Simulation summary

PBEsol predicts that MgAl in P2/m (+1% uniaxial strain along [001]) has a lattice constant a of 5.097 Å, a lattice constant b of 2.979 Å, a lattice constant c of 7.763 Å, a density of 2.199 g/cm³, a mean distance to the nearest neighbour of 2.900 Å and a shortest distance from Mg to its first shell of neighbours of 2.934 Å.
HSE06@PBE predicts that a sheet of InGaSSe (-1.5% biaxial strain in its plane) has a computed smallest direct gap of 2.208 eV.
revTPSS predicts that W3NbS7Se in P3m1 (remark: doubtful: it includes the strain energy of another functional's geometry) has a formation energy of -0.82 eV per atom.
PET-OMAD-S+D3(BJ) (machine-learned potential) gives Bi2Zn3S2Cl8 in C2/m a shear modulus (Hill average) of 16.15 GPa, a Young's modulus (Hill average) of 42.61 GPa and a Poisson's ratio (Hill average) of 0.319.